First-principles data

Calculations on an O atom (bonded to 2 In, 1 Ga and 1 Zn; 2.99 Å from the defect) at an O vacancy with one H 4.0 Å away (charge -1; as H on metal; the missing O was bonded to 1 In, 1 Ga and 1 Zn; the metals nearest to the vacant site are Ga at 1.4 Å, In at 1.7 Å, Zn at 2.2 Å, Zn at 3.3 Å and In at 3.5 Å) in glassy InGaZnO4 with HSE06 on r²SCAN geometries (remark: such values missed their lab check; a learned potential made the glass; metals trap two of the electrons, and in HSE06 such forms are almost never as stable as charge +1) yield a quadrupole coupling C_Q of ¹⁷O of -1.48 MHz.

With r2SCAN meta-GGA, we obtain for an O atom (bonded to 3 Ga at 1.82 to 1.95 Å) (the lower in coupling of 2 such) in gallium zinc oxide (amorphous, 5 Ga per 1 Zn) (sample 3, generated by quenching, no defect introduced) (remark: such values missed their lab check; a learned potential made the glass) a quadrupole coupling C_Q of ¹⁷O of 5.62 MHz and a field-gradient asymmetry η of 0.65.

With r2SCAN meta-GGA, we obtain for an O atom (bonded to 2 In, 1 Ga and 1 Zn; 2.55 Å from the defect) at an O vacancy (charge 0; the missing O was bonded to 1 Ga and 3 Zn; nearest metals Ga at 1.6 Å, Zn at 1.7 Å, Zn at 1.9 Å, Zn at 2.4 Å and Zn at 3.4 Å) in amorphous In-Ga-Zn oxide (In:Ga:Zn = 2:1:3) (remark: such values missed their lab check; a learned potential made the glass) a quadrupole coupling C_Q of ¹⁷O of 3.32 MHz and a field-gradient asymmetry η of 0.64.

Calculations on an O atom (bonded to 2 In and 2 Zn; 2.67 Å from the defect) at an O vacancy (charge +2; the missing O was bonded to 2 In and 2 Zn; nearest metals Zn at 2.3 Å, In at 2.4 Å, In at 2.4 Å, Zn at 2.7 Å and In at 3.8 Å) in indium zinc oxide (amorphous, 5 In per 1 Zn) with LAK on r²SCAN geometries (remark: such values missed their lab check; a learned potential made the glass; the sign means little, as η is near 1) yield a quadrupole coupling C_Q of ¹⁷O of 1.42 MHz.

Calculations on an O atom (bonded to 2 Ga and 1 Zn at 1.83 to 1.96 Å) in In-Ga-Zn oxide (amorphous, 1:4:1 metal atomic ratio) (sample 3, generated by quenching, no defect introduced) with r2SCAN meta-GGA (remark: such values missed their lab check; a learned potential made the glass) yield a quadrupole coupling C_Q of ¹⁷O of 5.45 MHz and a field-gradient asymmetry η of 0.40.

Calculations on an O atom (bonded to 2 In and 1 Ga; 2.97 Å from the defect) at interstitial H (charge +1; as a hydroxyl; nearest metals In at 2.7 Å, Zn at 2.7 Å, Zn at 2.8 Å, In at 2.8 Å and In at 2.9 Å) in amorphous In-Ga-Zn oxide (In:Ga:Zn = 4:1:1) with HSE06 on r²SCAN geometries (remark: such values missed their lab check; a learned potential made the glass) yield a quadrupole coupling C_Q of ¹⁷O of 5.14 MHz.

With r2SCAN meta-GGA, we obtain for an O atom (bonded to 1 In and 2 Ga at 1.85 to 2.18 Å) in indium gallium oxide (amorphous, 1 In per 2 Ga) (sample 6, generated by quenching, no defect introduced) (remark: such values missed their lab check; a learned potential made the glass) a quadrupole coupling C_Q of ¹⁷O of 4.28 MHz and a field-gradient asymmetry η of 0.64.

Calculations on an O atom (bonded to 1 In and 2 Ga; 3.36 Å from the defect) at interstitial H (charge -1; as H on metal; nearest metals In at 1.7 Å, In at 3.0 Å, Ga at 3.1 Å, Ga at 3.3 Å and Ga at 3.6 Å) in In-Ga-Zn oxide (amorphous, 2:3:1 metal atomic ratio) with r2SCAN meta-GGA (remark: such values missed their lab check; a learned potential made the glass; usually not the lowest form at this charge) yield a quadrupole coupling C_Q of ¹⁷O of 4.50 MHz and a field-gradient asymmetry η of 0.77.

With LAK on r²SCAN geometries, we obtain for an O atom (bonded to 3 Ga; 2.42 Å from the defect) at an O vacancy holding one H (charge +1; as H on metal; the missing O was bonded to 4 Ga; nearest metals Ga at 1.9 Å, Ga at 2.1 Å, Ga at 2.5 Å, Ga at 2.7 Å and Ga at 3.0 Å) in amorphous In-Ga oxide (In:Ga = 1:5) (remark: such values missed their lab check; a learned potential made the glass; the structure isn't a minimum in HSE06; includes a lasting rearrangement of the glass) a quadrupole coupling C_Q of ¹⁷O of 4.75 MHz.

Calculations on an O atom (bonded to 3 In; 2.84 Å from the defect) at interstitial H (charge -1; as H on metal; nearest metals In at 1.8 Å, In at 2.0 Å, In at 3.1 Å, In at 3.2 Å and In at 3.2 Å) in glassy In2O3 with LAK on r²SCAN geometries (remark: such values missed their lab check; a learned potential made the glass; usually not the lowest form at this charge) yield a quadrupole coupling C_Q of ¹⁷O of 5.23 MHz.

With LAK on r²SCAN geometries, we obtain for an O atom (bonded to 3 In and 1 Zn; 3.75 Å from the defect) at an O vacancy with two H 4.3 Å away (charge 0; as two H on metals; the missing O was bonded to 4 In; the metals nearest to the vacant site are In at 2.2 Å, In at 2.7 Å, In at 2.7 Å, In at 2.9 Å and Zn at 3.0 Å) in indium zinc oxide (amorphous, 1 In per 2 Zn) (remark: such values missed their lab check; a learned potential made the glass; includes a lasting rearrangement of the glass) a quadrupole coupling C_Q of ¹⁷O of 2.28 MHz.

With LAK on r²SCAN geometries, we obtain for an O atom (bonded to 3 In; to 3 In and 1 Zn without the defect; 3.95 Å from the defect) at an O vacancy (charge +2; the missing O was bonded to 3 In; nearest metals In at 2.3 Å, In at 2.4 Å, In at 2.5 Å, Zn at 3.2 Å and In at 3.4 Å) in In-Ga-Zn oxide (amorphous, 2:1:2 metal atomic ratio) (remark: such values missed their lab check; a learned potential made the glass; includes a lasting rearrangement of the glass) a quadrupole coupling C_Q of ¹⁷O of 3.10 MHz.

Calculations on an O atom (bonded to 2 In and 2 Zn at 1.92 to 2.17 Å) in indium zinc oxide (amorphous, 1 In per 1 Zn) (sample 6, generated by quenching, no defect introduced) with HSE06 on r²SCAN geometries (remark: such values missed their lab check; a learned potential made the glass) yield a quadrupole coupling C_Q of ¹⁷O of 2.19 MHz.

Calculations on an O atom (bonded to 4 Zn; 2.84 Å from the defect) at an O vacancy (charge +2; the missing O was bonded to 4 Zn; nearest metals Zn at 1.9 Å, Zn at 2.0 Å, Zn at 2.3 Å, Zn at 2.4 Å and Ga at 2.9 Å) in amorphous Ga-Zn oxide (Ga:Zn = 1:5) with LAK on r²SCAN geometries (remark: such values missed their lab check; a learned potential made the glass) yield a quadrupole coupling C_Q of ¹⁷O of -2.38 MHz.

With LAK on r²SCAN geometries, we obtain for an O atom (bonded to 1 In and 3 Zn; 3.95 Å from the defect) at interstitial H (charge +1; as a hydroxyl; nearest metals Zn at 2.4 Å, In at 2.8 Å, In at 2.8 Å, In at 2.9 Å and In at 3.2 Å) in indium zinc oxide (amorphous, 2 In per 1 Zn) (remark: such values missed their lab check; a learned potential made the glass) a quadrupole coupling C_Q of ¹⁷O of -1.54 MHz.

With HSE06 on r²SCAN geometries, we obtain for an O atom (neighbours Ga at 1.82 Å (which has 4 O), Ga at 1.83 Å (3 O), Zn at 2.08 Å (4 O); 2.69 Å from the defect) at an O vacancy holding one H (charge +1; as H on metal; the missing O was bonded to 2 Ga and 1 Zn; nearest metals Ga at 1.8 Å, Ga at 1.8 Å, Zn at 2.6 Å, Zn at 3.2 Å and Ga at 3.4 Å) in In-Ga-Zn oxide (amorphous, 1:3:6 metal atomic ratio) (remark: such values missed their lab check; a learned potential made the glass) a quadrupole coupling C_Q of ¹⁷O of 6.11 MHz and a field-gradient asymmetry η of 0.59.

With r2SCAN meta-GGA, we obtain for an O atom (bonded to 2 In and 2 Zn; to 3 In and 1 Zn without the defect; 3.83 Å from the defect) at an O vacancy holding one H (charge -1; as H on metal; the missing O was bonded to 2 In and 1 Zn; nearest metals Zn at 1.9 Å, In at 2.1 Å, In at 2.2 Å, Zn at 2.6 Å and Zn at 2.9 Å) in indium zinc oxide (amorphous, 1 In per 3 Zn) (remark: such values missed their lab check; a learned potential made the glass; it may ionize in a larger cell; metals trap two of the electrons, and in HSE06 such forms are almost never as stable as charge +1) a quadrupole coupling C_Q of ¹⁷O of 0.94 MHz and a field-gradient asymmetry η of 0.69.

With HSE06 on r²SCAN geometries, we obtain for an O atom (bonded to 1 In, 1 Ga and 1 Zn; 2.92 Å from the defect) at an O vacancy (charge +2; the missing O was bonded to 1 Ga and 3 Zn; nearest metals Ga at 1.8 Å, Zn at 2.0 Å, Zn at 2.3 Å, Zn at 2.5 Å and Ga at 2.9 Å) in In-Ga-Zn oxide (amorphous, 1:1:4 metal atomic ratio) (remark: such values missed their lab check; a learned potential made the glass) a quadrupole coupling C_Q of ¹⁷O of 5.31 MHz.

With LAK on r²SCAN geometries, we obtain for an O atom (bonded to 2 Ga; to 3 Ga without the defect; 3.12 Å from the defect) at an O vacancy holding one H (charge +1; as H on metal; the missing O was bonded to 3 Ga; nearest metals Ga at 1.9 Å, Ga at 2.2 Å, Ga at 2.2 Å, Ga at 3.2 Å and Ga at 3.4 Å) in glassy Ga2O3 (remark: such values missed their lab check; a learned potential made the glass) a quadrupole coupling C_Q of ¹⁷O of -4.49 MHz.

With HSE06 on r²SCAN geometries, we obtain for an O atom (bonded to 2 Ga and 1 Zn at 1.82 to 1.92 Å) in gallium zinc oxide (amorphous, 2 Ga per 1 Zn) (sample 8, generated by quenching, no defect introduced) (remark: such values missed their lab check; a learned potential made the glass) a quadrupole coupling C_Q of ¹⁷O of 5.54 MHz.

Calculations on an O atom (bonded to 4 In at 2.15 to 2.22 Å) in In-Ga-Zn oxide (amorphous, 5:1:3 metal atomic ratio) (sample 5, generated by quenching, no defect introduced) with r2SCAN meta-GGA (remark: such values missed their lab check; a learned potential made the glass) yield a quadrupole coupling C_Q of ¹⁷O of 3.43 MHz and a field-gradient asymmetry η of 0.67.

Calculations on an O atom (bonded to 2 In and 1 Ga; 2.98 Å from the defect) at an O vacancy (charge 0; the missing O was bonded to 1 In, 1 Ga and 1 Zn; nearest metals Zn at 1.5 Å, Ga at 1.7 Å, In at 2.5 Å, In at 3.1 Å and Ga at 3.4 Å) in In-Ga-Zn oxide (amorphous, 3:2:1 metal atomic ratio) with LAK on r²SCAN geometries (remark: such values missed their lab check; a learned potential made the glass) yield a quadrupole coupling C_Q of ¹⁷O of 4.50 MHz.

With r2SCAN meta-GGA, we obtain for an O atom (bonded to 2 In and 1 Ga; 3.81 Å from the defect) at an O vacancy holding one H (charge +1; as H on metal; the missing O was bonded to 2 In and 1 Ga; nearest metals In at 1.9 Å, Ga at 2.0 Å, In at 2.5 Å, In at 3.4 Å and In at 3.4 Å) in indium gallium oxide (amorphous, 2 In per 1 Ga) (remark: such values missed their lab check; a learned potential made the glass) a quadrupole coupling C_Q of ¹⁷O of 3.11 MHz and a field-gradient asymmetry η of 0.49.

Calculations on an O atom (bonded to 1 In, 1 Ga and 1 Zn; to 2 In, 1 Ga and 1 Zn without the defect; 3.69 Å from the defect) at an O vacancy holding two H (charge 0; as two H on metals; the missing O was bonded to 2 In and 2 Zn; nearest metals Zn at 1.8 Å, In at 2.2 Å, In at 2.4 Å, Zn at 2.6 Å and Ga at 3.3 Å) in In-Ga-Zn oxide (amorphous, 1:1:2 metal atomic ratio) with LAK on r²SCAN geometries (remark: such values missed their lab check; a learned potential made the glass) yield a quadrupole coupling C_Q of ¹⁷O of 3.40 MHz.